{"formula": "Ca2CuSe3", "sg": "P6_3/mcm, no. 193", "xc": "r2SCAN", "maximum atomic magnetic moment μ_max [μ_B]": 0.37, "magnetic polarization J [T]": 0.08, "modulus of the electron spin polarization P(EF) [%]": 100, "energy gain of the FM state over the most stable alternative spin configuration [meV per magnetic atom]": 15}
{"formula": "orthorhombic PbF2", "xc": "G0W0 with spin-orbit coupling", "calculated bandgap energy [eV]": 6.41, "experimental value": "PbF2 (phase not stated): band gap 5.8 eV (300 K)"}
{"formula": "Mn3FeRe3F21", "sg": "Cc", "xc": "r2SCAN+U", "crystal density [g/cm^3]": 5.10, "energy above the convex hull of competing phases [meV per atom]": 23}
{"formula": "Y6TiF22", "sg": "P-1, no. 2", "xc": "r2SCAN+rVV10", "mean atomic volume [Å3/atom]": 12.7}